Calculated properties

SiH(CH3)3* → SiH(CH3)2* + CH3* on Ru(0001) precovered with 5.9 Cl atoms/nm², 1.02 nm² cell by rev-vdW-DF2 (remark: this method missed its lab check on clean surfaces' barriers; the barrier may be too high, as the path starts above the reactants' lowest state; any barrier to entering the layer is left out; only an estimate, as no saddle converged) => transition-state energy relative to the gas-phase reactant -0.05 eV